Calculated properties

| Crystal | System | Functional | Result |
|---|---|---|---|
| Pb single atom on defective free-standing 1H-WS2 monolayer with a seven-atom vacancy (1 W + its 6 S neighbours) | adatom at its binding site | r2SCAN+rVV10 | QTAIM charge of Pb -0.20 e; atomic moment of lead by Hirshfeld analysis 0.01 Bohr magnetons; N↑ − N↓ 2 Bohr magnetons; r_min(Pb–W) 3.03 Å |
| Pb adatom on free-standing graphene with a divacancy | adatom at its binding site | r2SCAN+rVV10 | QTAIM charge of Pb 0.85 e; atomic moment of lead by Hirshfeld analysis 0.00 Bohr magnetons; N↑ − N↓ 0 Bohr magnetons; r_min(Pb–C) 2.53 Å |